{"compound": "a-SnO2", "system": "one H2 molecule, at one cell's bottleneck, in a ring of 4 Sn and 4 O atoms, centred 1.6 Å from the nearest atom of the undisturbed glass, closest contact H to O 1.79 Å", "method": "r2SCAN on r2SCAN+rVV10 geometries", "remark": "not checked against measurements; a learned potential made the glass; for the intact gas, which may also react with the glass", "overall permeation barrier along the optimal minimum-energy path (MEP) through the glass, referenced to the isolated gas species [eV]": 3.12, "diffusion activation energy E_D (maximum along the most favourable pathway through the glass, measured from the most stable site) [eV]": 3.14}
{"compound": "a-ZrSiO4", "system": "one Kr atom, at one cell's bottleneck, in a ring of 2 Zr, 4 Si and 6 O atoms, centred 1.66 Å from the nearest atom of the undisturbed glass, closest contact Kr to O 2.57 Å", "method": "PBE0-D3(BJ) on r2SCAN+rVV10 geometries", "remark": "not checked against measurements; a learned potential made the glass; bonds of the glass change", "overall permeation barrier along the optimal minimum-energy path (MEP) through the glass, referenced to the isolated gas species [eV]": 4.45, "diffusion activation energy E_D (maximum along the most favourable pathway through the glass, measured from the most stable site) [eV]": 3.67}